Simulation summary

With ωB97M-V//ωB97X-D3(BJ), we obtain for the gas-phase dissociation GaMe3(OMe2)⁺ → GaMe3⁺ + Me2O (remark: not checked against measurements) an E_diss at 0 K of 1.33 eV.
With rev-vdW-DF2, we obtain for WCl₂ adsorbed on the Si-terminated (112) surface of tetragonal WSi₂ (remark: this method missed its lab check) a formation energy E_f with respect to solid tungsten and gaseous HCl and H₂ of -2.20 eV.
With PBEsol (partly with r2SCAN force constants) + T-matrix and Boltzmann transport, we obtain for interstitial Ti in diamond cubic Si in Fd-3m (charge +1, 3 unpaired electrons, no free-carrier scattering, 1e20 defects/cm³) (remark: the same calculation in r2SCAN missed its lab check on dopants that give free carriers; leaves out scattering by the defect's spin or reorientation) a LTC at room temperature with a 20 nm boundary MFP of 11.5 W/(m K), a LTC at room temperature with a 100 nm boundary MFP of 22.2 W/(m K) and a LTC at room temperature with a 1000 nm boundary MFP of 40.3 W/(m K).
With PBEsol (partly with r2SCAN force constants) + T-matrix, we obtain for interstitial H in zinc-blende InP in F-43m (charge +1) (remark: not checked against measurements; the defect's scattering is probably a little low; a weak resonance can come from the cell's size; rough, as an atom is too loosely held to be harmonic) a ν_res for phonon scattering of 1.1 THz.